DFT results

At the HISS + one-dimensional multiphonon theory with HSE06 coupling level, a nearest-neighbor H_i–Sn_Si pair in quartz (SiO2) (P3221, No. 154) (net spin moment: 1 μB for charge 0, 0 μB for charge -1) (remark: it has rearranged away from the named sites; the carrier changes its orbital on the way; from an extrapolated curve; depends on where the coupling is taken; such values missed their lab check badly, and real capture can be far faster) shows a direct nonradiative multiphonon electron capture cross section at T = 300 K, initial charge state 0 of 1.8e-22 cm².